According to rev-vdW-DF2//r2SCAN+rVV10, a neutral Si atom on Ge's site in clean Ge(111)-2×2 with adatoms (1.66 nm² cell) (remark: r2SCAN+rVV10 missed its lab check) has a segregation energy from the sixth atomic layer to an adatom's place (negative if favourable) of 0.44 eV, a segregation energy from the sixth atomic layer to the top atomic layer (a site that bears an adatom) (negative if favourable) of 0.18 eV, a segregation energy from the sixth atomic layer to the top atomic layer (a threefold site) (negative if favourable) of 0.38 eV, a segregation energy from the sixth atomic layer to the second atomic layer (negative if favourable) of 0.01 eV and a segregation energy from the sixth atomic layer to the third atomic layer (negative if favourable) of 0.00 eV.
According to RPBE//r2SCAN+rVV10, a neutral Sb atom on Si's site in clean Si(111)-2×2 with adatoms (1.54 nm² cell) (remark: r2SCAN+rVV10 missed its lab check) has a segregation energy from the sixth atomic layer to an adatom's place (negative if favourable) of -1.62 eV, a segregation energy from the sixth atomic layer to the top atomic layer (a site that bears an adatom) (negative if favourable) of -1.01 eV, a segregation energy from the sixth atomic layer to the top atomic layer (a threefold site) (negative if favourable) of -1.56 eV, a segregation energy from the sixth atomic layer to the second atomic layer (negative if favourable) of -0.67 eV and a segregation energy from the sixth atomic layer to the third atomic layer (negative if favourable) of -0.36 eV.
At the rev-vdW-DF2//r2SCAN+rVV10 level, a neutral C atom on Ge's site in unpassivated Ge(111)-2×2 surface with germanium adatoms (1.66 nm² surface cell) (remark: r2SCAN+rVV10 missed its lab check) shows a segregation energy from the sixth atomic layer to an adatom's place (negative if favourable) of 1.44 eV, a segregation energy from the sixth atomic layer to the top atomic layer (a site that bears an adatom) (negative if favourable) of 0.49 eV, a segregation energy from the sixth atomic layer to the top atomic layer (a threefold site) (negative if favourable) of 0.00 eV, a segregation energy from the sixth atomic layer to the second atomic layer (negative if favourable) of -0.23 eV and a segregation energy from the sixth atomic layer to the third atomic layer (negative if favourable) of -0.13 eV.